DFT results

| Crystal | Space group | Case | Functional | Remark | Result |
|---|---|---|---|---|---|
| Ga2Al2SnO8 | C2/m, monoclinic | biaxial ε_∥ = +2%, (100) plane | PET-OMat-S (machine-learned potential) | - | strain energy per atom 8.626 meV per atom; half-trace of the in-plane stress tensor (compression negative) 5.967 GPa |
| wurtzite AlN | P63mc | -0.75% uniaxial strain along [11-20] | PBE | - | strain energy per atom 0.616 meV per atom; uniaxial normal stress (compression negative) -2.394 GPa |
| SnSSe | P63mc, hexagonal | biaxial ε_∥ = -0.75%, (0001) plane | PBE+D3(BJ) | - | strain energy per atom 1.188 meV per atom; half-trace of the in-plane stress tensor (compression negative) -1.031 GPa |
| SnGeSi2O8 | Cmm2, orthorhombic | uniaxial ε_[100] = -3%, ε_⊥ = 0 | rigid-ion Morse (force field) | - | strain energy per atom 14.08 meV per atom; uniaxial normal stress (compression negative) -16.65 GPa |
| Fe6PtNi | P4/mmm | -1.5% uniaxial strain along [110] | EAM (force field) | doubtful: it relaxed to a cell whose proportions differ from the given one's by over 8% | strain energy per atom 0.941 meV per atom; uniaxial normal stress (compression negative) -1.713 GPa |
| BST 50/50 | Fm-3m, cubic | biaxial ε_∥ = +0.5%, (001) plane | PBEsol | - | strain energy per atom 0.582 meV per atom; half-trace of the in-plane stress tensor (compression negative) 1.805 GPa |
| ZrMoN2 | P-6m2, hexagonal | biaxial ε_∥ = +1.5%, (0001) plane | PET-MAD-S 1.6 (machine-learned potential) | - | strain energy per atom 8.230 meV per atom; half-trace of the in-plane stress tensor (compression negative) 7.810 GPa |
| ordered GeS0.25Se0.75 | Pm, monoclinic | +3.6% uniaxial deformation along [100] | rVV10 | - | strain energy per atom 1.749 meV per atom; uniaxial normal stress (compression negative) 0.634 GPa |